DFT results

| formula | system | method | remark | result |
|---|---|---|---|---|
| reaction NH2* + O* → NH* + OH* on Si-terminated tetragonal WSi2(112) | - | RPBE//rev-vdW-DF2 | not checked against measurements; the surface itself rearranges | ΔE of reaction with adsorbates at infinite separation 0.09 eV |
| W(110) (clean surface) | reaction Mo(NMe2)4 → C8H23MoN4* + H* (by C-H scission; Mo(NMe2)4 = tetrakis(dimethylamido)molybdenum), 1.13 nm² cell | r2SCAN+rVV10 | other bonds change too | dTS(C–H) of the bond cleaved in the reaction 1.44 Å; lower bound on the imaginary frequency along the reaction coordinate at the transition state 1220 cm⁻¹ |
| the gas-phase reaction W(OMe)5 → WH(OMe)4 + HCHO | - | ωB97M(2)//PBE0-D3(BJ) | not checked against measurements; the saddle lies below the separated products; the functionals disagree widely | ΔH‡ (298 K), one step 192.0 kJ/mol |
| InGaZnO4 quenched into the amorphous state at 3 K ps⁻¹ | Zn atom (bonded to 4 O at 1.97 to 2.07 Å), defect-free, quenched sample 8 | LAK on r2SCAN geometries | such values missed their lab check; a learned potential made the glass | electric quadrupole interaction constant C_Q(⁶⁷Zn) 25.3 MHz |
| wurtzite zinc oxide | B substitutional on Zn, charge +1 | r2SCAN meta-GGA | - | d(B–O) to the closest O atom 1.53 Å; B–O stretching force constant for the nearest O atom 4.5 eV/Å²; distance from B to each of its 2nd to 4th closest O neighbours 1.53 Å; bond-stretching force constant between boron and each of its 2nd to 4th closest oxygen atoms 4.2 eV/Å² |
| gaseous Hf(MeCp)2Me(OMe) | name: methoxo(methyl)bis(methylcyclopentadienyl)hafnium | ωB97X-D3(BJ) | - | shortest Hf–C bond length (central atom to ligand) 2.266 Å; max. central atom-ligand distance d(Hf-C) 2.546 Å; interatomic distance d(Hf-O) 1.948 Å; smallest C-Hf-MeCp angle 104 degrees; largest C-Hf-MeCp angle 105 degrees; C–Hf–O interatomic angle 97 deg |
| MeC(NMe)2* + CH3OH* → MeC(NMe)(NHMe)* + CH3O* on Rh(111) | HMe-amd: N,N'-dimethylacetamidine, Me-amd: N,N'-dimethylacetamidinate | r2SCAN+rVV10//rev-vdW-DF2 | the same calculation in rev-vdW-DF2 missed its lab check; the slab's lower magnetic state isn't used | ETS − EIS, with the reactants adsorbed separately as the initial state 0.14 eV |
| amorphous RhSi | melt-quenched | DFT (PBEsol) | not fully relaxed; a learned potential made the glass | characteristic distance from Rh to its nearest Rh neighbour 2.80 Å; Rh-to-closest-Si separation (typ.) 2.35 Å; characteristic distance from Si to its nearest Si neighbour 2.60 Å |
| wurtzite-type AlN containing Hf at 6.25% of cation sites and charge-balancing cation vacancies at 2.08% of cation sites | (0001) film at +1% biaxial strain, one quasi-random Al44Hf3N48 cell | r2SCAN meta-GGA | the same calculation in r2SCAN+rVV10 missed its lab check | in-plane optical dielectric constant (perpendicular to c) 4.40; high-frequency relative permittivity ε∞ along c 4.58 |
| Si dangling bond (backed by two Ge and one Si) with added O near the interface of HfO2/SiO2 on Si0.75Ge0.25(001) strained to Si | 0.6 Å into the Si0.75Ge0.25 from interface 4, the lower (001) face of Si0.75Ge0.25 against SiO2 | HSE06 hybrid DFT | one site in one model; the passivant also bonds to other atoms | net spin moment of the cell at charge -1 0.00 μ_B; length of the shortest bond formed by the O atom, with Si, charge state -1 1.613 Å; IAO partial charge on O (charge state -1) -0.91 e |
| non-crystalline In–Ga–Zn oxide with [In]:[Ga]:[Zn] = 3:2:1 | In atom (bonded to 5 O; 3.62 Å from the defect) at interstitial H (charge -1; as H on metal; nearest metals In at 1.7 Å, In at 2.0 Å, Ga at 2.6 Å, Ga at 2.7 Å and Ga at 3.5 Å) | r2SCAN meta-GGA | such values missed their lab check, which had only other elements; a learned potential made the glass; usually not the lowest form at this charge | ¹¹⁵In NMR quadrupolar coupling parameter C_Q -245 MHz; quadrupole asymmetry parameter η 0.50 |
| CoCp2 adsorbed on Si(100)-(2×1), with one OH and one H on each dimer, and every OH on the same side of the row | coverage 0.85 per nm², intact | r2SCAN+rVV10 | not checked against measurements; the gap nearly closes, so it's sensitive to the cell and method | E_ads (negative for stable adsorption) -0.64 eV |
| Al/Ni-terminated NiAl(110) with adsorbed CH3C(CH3)NC(CH3)N | - | rev-vdW-DF2 | this method missed its lab check | formation energy referenced to gas-phase CH4, NH3 and H2 4.41 eV |
| wurtzite gallium nitride | Re substitutional on Ga, net spin 2 μB at charge +2 and 1 μB at charge +1 | DD-r2SCAN | such values missed their lab check | full width at half maximum of the emission band at 0 K for electron capture at charge +2 0.36 eV; FWHM at 0 K of the luminescence from hole capture by a centre of charge +1 0.39 eV |
| interstitial H in amorphous In-Zn oxide (In:Zn = 1:2) | charge -1, with H bonded to Zn at 1.65 Å, In at 1.82 Å, Zn at 2.19 Å, and 2.51 Å from the nearest O | r2SCAN meta-GGA | a learned potential made the glass; this method's wavenumbers just missed their lab check | highest harmonic vibrational frequency of H 1708 cm⁻¹; Bader net charge on hydrogen -0.43 e |
| reaction Ir(EtCp)(chd)* → Ir(cyclo[CH2CHCHCHCHCH])(EtCp)* + H* on Ir(111) | chd: 1,3-cyclohexadiene | optB88-vdW//rev-vdW-DF2 | the same calculation in rev-vdW-DF2 missed its lab check | forward activation barrier from the adsorbed reactant 0.51 eV; energy of the activated complex relative to the reactant in the gas phase -0.88 eV |
| non-crystalline HfO2 with 6.7 surface OH groups per square nanometer | bis(cyclopentadienyl)dimethylhafnium adsorbed on a full inhibitor layer of acetic acid (bound by AcOH + OH* → C2H3O2* + H2O; 6.7 per nm²), less one molecule per cell,, 1.19 nm² cell | optB88-vdW//r2SCAN+rVV10 | not checked against measurements; one patch of a glass that a learned potential made | molecular adsorption energy (negative if bound) -0.92 eV |
| Ru(0001) (clean surface) | reaction TiCl4 → TiCl3* + Cl* at a full inhibitor layer of acetic acid (bound by AcOH → C2H3O2* + ½ H2; 7.6 per nm²), less one molecule per cell,, 1.57 nm² cell | optB88-vdW//r2SCAN+rVV10 | not checked against measurements; includes a rearrangement of the surface | E(adsorbed products) − E(separated reactants) -0.69 eV |
| the gas-phase ligand exchange Ti(CH3)Cl3 + Si2H6 → TiH(CH3)Cl2 + SiH3SiH2Cl | - | r2SCAN-D4//ωB97X-D3(BJ) | not checked against measurements | enthalpy change of the reaction at 298 K 117.0 kJ/mol |
| single Mo atom adsorbed on a pseudomorphic Co bilayer on Cu(111) | - | transition-state theory on r2SCAN+rVV10 with PBEsol's prefactor | not checked against measurements; the added element's arrangement is assumed | surface-diffusion hop rate per path, lowest-barrier direction, 25 °C 1.6e+08 s⁻¹; surface-diffusion hop rate per path, lowest-barrier direction, 100 °C 1.2e+09 s⁻¹; surface-diffusion hop rate per path, lowest-barrier direction, 250 °C 1.2e+10 s⁻¹; surface-diffusion hop rate per path, lowest-barrier direction, 400 °C 4.2e+10 s⁻¹ |
| Si(001)–SiO2 interface model 2 | Si atom (bonded to 1 O at 1.65 Å and 3 Si at 2.33 to 2.50 Å; 2.5 Å from the defect's centre; 2.4 Å into the Si from the interface) at interstitial H (charge -1; at the interface) in a stack | PBEsol ΔSCF on HSE06 geometries | atoms' shifts narrowly missed their lab check; one small model of the interface; the frozen core made Si's shifts 12% too large in test molecules | silicon 2p core-electron binding energy relative to its average inside the Si with the defect absent -0.18 eV; initial-state part of ΔEB(Si 2p) w.r.t. the mean EB of interior sites in the Si with the defect absent -0.37 eV; final-state relaxation part of the Si 2p chemical shift vs. the average line inside defect-free silicon 0.19 eV |
| [Ce(H2PO4)(H2O)8]3+ cation in aqueous media | tricapped trigonal prismatic, singlet, ligand bound by 1 phosphoryl O, protonated at phosphoryl O ×2; ligand, in any protonation state: phosphate | ωB97M-V/SMD//B3LYP-D4 with no outer waters | - | Wiberg bond order from Ce to the ligand's phosphoryl O 0.88; smallest Ce–O(water) Wiberg bond index (WBI) 0.38; Ce–H₂O Wiberg bond order (highest value) 0.46 |
| gaseous Ni(PF3)4 | 10 Pa in 100 Pa of N2 | unimolecular rate theory on PBE0-D3(BJ) | the same calculation in ωB97M-V missed its lab check on main-group rates | upper bound on the total one-step unimolecular decomposition rate constant, as log10(k/s⁻¹), at 100 °C -0.3; upper bound on the total one-step unimolecular decomposition rate constant, as log10(k/s⁻¹), at 200 °C 4.2; upper bound on the total one-step unimolecular decomposition rate constant, as log10(k/s⁻¹), at 300 °C 6.2; upper bound on the total one-step unimolecular decomposition rate constant, as log10(k/s⁻¹), at 400 °C 6.6; temperature at which the upper bound on the total single-step unimolecular decomposition rate constant reaches 0.01 s⁻¹ 70 °C |
| fluorinated β-Ga2O3(010), with 11.6 F per nm² | ligand transfer F* + SiBr4 → Br* + SiFBr3, which hands Br to a top Ga atom (originally bonded to 3 F and 2 O), 1.37 nm² cell | ωB97M-V//r2SCAN+rVV10 | r2SCAN+rVV10 missed its lab check on barriers; the saddle covers only part of the step; the surface is metastable, as it has a lower form | Ea from the adsorbed state 0.70 eV; transition-state energy vs. reactants at infinite separation -0.16 eV; reverse activation energy from the adsorbed products 1.47 eV; overall energy barrier, desorption included (largest energy rise from any state to any later state) 0.73 eV |